Computed values

tetragonal PbTiO₃ (space group #99), lead-site erbium | r²SCAN | QTAIM charge of the Er atom with the defect in the +1 charge state 2.26 e